DFT results

Q: What does rVV10 give for monoclinic Hf4Se5S3 (Pm) (Pm site ordering, fraction of unlike pairs = 46%)?
A: The E − E(Pm order, 54% unlike pairs) is -0.762 meV atom⁻¹.